Computed values

| compound | space group | method | remark | net spin moment [μB per atom] |
|---|---|---|---|---|
| Rb2FeI4 | P21/m | r2SCAN+rVV10 | - | 0.00 |
| Hg₃AlO₂F₆ | R3̄m | r2SCAN+rVV10 | - | 0.00 |
| RbMnSb | P4/nmm | r2SCAN+rVV10 | - | 0.00 |
| Ca₃EuO₄ | Pm3̄m | r²SCAN | - | 0.88 |
| NaAs4O6Cl | P6/mmm | r2SCAN+rVV10 | - | 0.00 |
| NaNiCoF₆ | Cm | r2SCAN+U | - | 0.22 |
| anti-PbCl2-type Rb₂S | - | r2SCAN+rVV10 | - | 0.00 |
| PbNd₂O₂ | I4/mmm | r²SCAN | 4f moments left out | 0.00 |